Simulation summary

- clean RuAl(110), surface Ru atom (bonded to 6 Al and 4 Ru, and to Mo of the adsorbate; 0.3 Å below the adsorbate-free surface's top heavy atom) beside intact adsorbed MoF6, areal coverage of 1.00 per square nanometer: PBEsol ΔSCF on r2SCAN+rVV10 geometries (remark: its lab check passed, but had no case like this; partly dissociated, with a bond stretched by over 18%; at best metastable, as a reacted form is lower) Ru 3d5/2 binding energy shift relative to the substrate peak 0.51 eV